DFT results

At the GGA-PBEsol level, ordered In₀.₅Ga₀.₅Sb₀.₅As₀.₅ (11-20) (P3m1) (4.3 Å thick film) shows an ionisation energy of 5.24 eV.

At the r²SCAN level, the (010) surface of Ga5As4Sb (Cm) (8.3 Å film) shows an ionisation energy of 5.14 eV.

At the LDA level, a sheet of GeSb₂Se₄ (R3m) (1-layer) (remark: doubtful) shows an ionisation energy of 5.13 eV.

According to SCAN, the (11-20) surface of Na2PtC2 (P-3m1) (6.8 Å film) has an ionisation energy of 3.81 eV.

According to HSE06@PBE, the (100) surface of HfO2 (P42/nmc) (3.6 Å film) has an ionisation energy of 7.24 eV.

According to GGA-PBEsol, a sheet of MnCdBrCl₃ (remark: doubtful) has an ionisation energy of 6.27 eV.

According to LDA, ordered Hf₀.₅Zr₀.₅O₂ (010) (P2₁/m) (7.2 Å thick film) has an ionisation energy of 6.31 eV.

At the HSE06@PBE level, the (100) surface of Zn3S2Se (Imm2) (7.6 Å film) shows an ionisation energy of 6.64 eV.